DFT results

the aqueous oxidation of the In-P bond of In(OH)2(H2O)-PH2 (a cluster model of InP) by HO2⁻, 3 further explicit waters, etchant at 1 mol/L, multistep oxidation | ωB97M-V/SMD//B3LYP-D4 (remark: this method missed its lab check; includes the metal's uptake of water; the metal may hold too few waters) | E_elec rel. to isolated reactants (TS4, In-P breaking): -389.3 kJ/mol | electronic energy ΔE of the product complex referenced to the free reactants: -413.2 kJ/mol
reaction Ru(chd)* → Ru* + chd* on Ru(0001), chd: 1,3-cyclohexadiene | RPBE//rev-vdW-DF2 (remark: this method puts whole depositions too far uphill) | reaction energy with each species adsorbed separately: 0.55 eV
glassy MgAl2O4, reaction Mg-O + H2O → Mg-OH + H-O of one molecule with one Mg-O bond, lowest obtained in a survey of bonds of the same type | r2SCAN+rVV10 (remark: barely checked against measurements; a learned potential made the glass; probably about 0.2 eV too low, to judge by coupled cluster on molecules; the search is unsure in glasses with a metal; the molecule may have easier ways to react) | relative TS energy ΔETS (w.r.t. the gas-phase reactant and guest-free glass): -0.33 eV
OH-terminated amorphous SiO2 (4.1 OH nm⁻²), etch step (*O)2Si(OH)2 + H2O(g) → (*O)Si(OH)3 + *OH (H2O breaking the Si-O back bond, with a neighbouring group of the surface as the proton's relay; once the site has reacted with 1 H2O), initial d(Si-O) = 1.62, 1.63, 1.63, 1.64 Å at the reacting Si, 1.64 Å bond broken, cell area 1.45 nm² | r2SCAN+rVV10 (remark: one patch of a glass that a learned potential made; one site of one small amorphous model; the surface is metastable, as it has a lower form) | change in zero-point energy from the adsorbed reactant to the transition state: -0.10 eV | zero-point correction to the barrier measured from the separated reactants: 0.01 eV | change in zero-point energy upon adsorption, before reaction: 0.11 eV | zero-point term in the energy of reaction, referenced to the separated reactants: 0.09 eV
elementary step SiCl2N(CH3)2* + * → SiClN(CH3)2* + Cl* on Mo3Si(110) with Si termination | r2SCAN+rVV10//rev-vdW-DF2 (remark: not checked against measurements) | reaction energy with each species adsorbed separately: 0.08 eV
bare Si0.5Ge0.5(100), with buckled dimers (p(2×2)), surface Si atom (bonded to 3 Si and Ge, and to Al of the adsorbate; 1.8 Å below the adsorbate-free surface's top heavy atom) beside reacted AlMe3 (split into C2H6Al (on Ge and Si) and CH3 (on Si)), coverage 0.82 per nm² | PBEsol ΔSCF on r2SCAN+rVV10 geometries (remark: its lab check passed, but had no case like this; one random arrangement of the alloy; other products may be lower) | Si 2p3/2 core-electron binding energy (CEBE) from the adsorbate-free substrate's vacuum level on a scale anchored to one measured line: 104.41 eV | Si 2p3/2 chemical shift referenced to the substrate's own Si 2p3/2 line: 0.12 eV
H-terminated Si(001)-(2×1) apart from the reaction site, with one subsurface As atom directly below the reaction site, reaction Ge2H6(g) → GeH3* + GeH3* (dissociative adsorption) at the two atoms of one dimer (bare Si and bare Si), 2.36 nm² surface cell | HSE06-D3(BJ)//r2SCAN+rVV10 (remark: not checked against measurements) | reactant adsorption energy (negative if bound): -0.64 eV
bixbyite In2O3 (Ia-3), P on In's site, C2-symmetric In site, charge +2, no free-carrier scattering | PBEsol (partly with r2SCAN force constants) + T-matrix and Boltzmann transport (remark: the same calculation in r2SCAN missed its lab check on dopants that give free carriers; the defect's scattering is probably a little low; rough, as it's largely extrapolated to long waves) | κph (T = 300 K, n_def = 1 × 10²¹ cm⁻³): 3.71 W/mK
a single Cu adatom on W(110) with In in a quarter of its top layer | PBEsol (remark: the same calculation in r2SCAN+rVV10 missed its lab check on metal adatoms; the added element's arrangement is assumed) | energy of adsorption from the free atom (negative for stable adsorption): -3.825 eV
gas-phase reaction ZnCl(dmp) → ZnCl + dmp, dmp: 3-dimethylaminopropyl | a collision-limit estimate on r2SCAN-D4//PBE0-D3(BJ) (remark: not checked against measurements) | common logarithm of an upper bound on the high-pressure-limit rate constant in s⁻¹ at 200 °C: -16.5 | common logarithm of an upper bound on the high-pressure-limit rate constant in s⁻¹ at 300 °C: -10.2 | common logarithm of an upper bound on the high-pressure-limit rate constant in s⁻¹ at 400 °C: -5.8
amorphous In3GaZn2O8 with an amorphous HfO2 overlayer, Zn atom (bonded to 4 O at 2.04 to 2.13 Å; 1.9 Å from the defect's centre; 1.6 Å into the amorphous In3GaZn2O8 from the interface) at an O vacancy (charge 0; 1.6 Å into the amorphous In3GaZn2O8 from the interface) in a stack | r2SCAN ΔSCF on HSE06 geometries (remark: atoms' shifts narrowly missed their lab check; one small model of the interface) | ΔBE(Zn 2p) vs. the interior mean of defect-free amorphous In3GaZn2O8: -0.04 eV
rutile-type TiO2 with 2 substitutional Al on the Ti sublattice and 1 vacancy on the O sublattice per 8-formula-unit cell, lowest-energy config. found, (110) film, ε_biaxial = -1%, SG Cm, ideal rutile axes a ≤ b | PBEsol (remark: not checked against measurements) | lattice parameter a: 4.544 Å | b-axis lattice constant: 4.544 Å | lattice constant c: 2.919 Å | volume per f.u.: 30.09 Å³ | largest departure of a unit-cell angle from 90°: 2.9 °